Calculated properties

Task: estimate the mBEEF result for Be2TeS (space group P2/m) (remark: doubtful: it includes the strain energy of another functional's geometry).
Answer: mixing energy relative to BeTe and BeS in the R-3m structure 42.70 meV/atom